Calculated properties

formula  space group  system  theory  strain-induced change in total energy [meV atom⁻¹]  mean in-plane stress (negative in compression) [GPa]
orthorhombic ordered In0.75Ga0.25As0.5Sb0.5  Pmm2  biaxial ε_∥ = +3%, (001) plane  r2SCAN  11.51  1.949
Rh7Ag  Fm-3m  +2.4% biaxial strain in the (001) plane, other dimensions held  PET-MAD-S 1.6 (machine-learned potential)  24.32  11.10